Computed values

[G0W0 from r²SCAN, before the exciton] Cs2CeO3 (space group Cmc21): theoretical QP gap E_g (G₀W₀, no e–h interaction) = 5.30 eV
[G0W0 from r²SCAN, before the exciton] ClO4Sr2V (space group Pbcm, orthorhombic): theoretical QP gap E_g (G₀W₀, no e–h interaction) = 6.55 eV
[G0W0 from r²SCAN, before the exciton] AuAsO4 (space group C2/c): theoretical QP gap E_g (G₀W₀, no e–h interaction) = 4.30 eV
[G0W0 from r²SCAN, before the exciton] Mg4ZnO5 (space group C2/m): theoretical QP gap E_g (G₀W₀, no e–h interaction) = 6.54 eV
[G0W0 from r²SCAN, before the exciton] F5HfTl (space group P2_1/c, monoclinic): theoretical QP gap E_g (G₀W₀, no e–h interaction) = 7.76 eV
[G0W0 from r²SCAN, before the exciton] Zr5Ti7O24 (space group Pc): theoretical QP gap E_g (G₀W₀, no e–h interaction) = 5.04 eV
[G0W0 from r²SCAN, before the exciton] K2O3S (space group P-3m1, trigonal): theoretical QP gap E_g (G₀W₀, no e–h interaction) = 8.31 eV
[G0W0 from r²SCAN, before the exciton] AlGeO3 (space group P-31m, trigonal): theoretical QP gap E_g (G₀W₀, no e–h interaction) = 6.24 eV
[G0W0 from r²SCAN, before the exciton] CdSiAsP (space group Cc): theoretical QP gap E_g (G₀W₀, no e–h interaction) = 1.92 eV
[G0W0 from r²SCAN, before the exciton] Mg3O4Zn (space group Cm, monoclinic): theoretical QP gap E_g (G₀W₀, no e–h interaction) = 5.38 eV
[G0W0 from r²SCAN, before the exciton] Cd3S4Zn (space group P-43m, cubic): theoretical QP gap E_g (G₀W₀, no e–h interaction) = 2.60 eV
[G0W0 from r²SCAN, before the exciton] NaSi (space group C2/c, monoclinic): theoretical QP gap E_g (G₀W₀, no e–h interaction) = 2.05 eV
[G0W0 from r²SCAN, before the exciton] HfO2 (space group Pca21): theoretical QP gap E_g (G₀W₀, no e–h interaction) = 6.52 eV
[G0W0 from r²SCAN, before the exciton] AsCd2P3Sn2 (space group C2, monoclinic): theoretical QP gap E_g (G₀W₀, no e–h interaction) = 0.93 eV
[G0W0 from r²SCAN, before the exciton] ilmenite-type GeMgO3 (space group R-3, rhombohedral): theoretical QP gap E_g (G₀W₀, no e–h interaction) = 7.08 eV
[G0W0 from r²SCAN, before the exciton] GeO5Sr3 (space group I4cm, tetragonal): theoretical QP gap E_g (G₀W₀, no e–h interaction) = 5.39 eV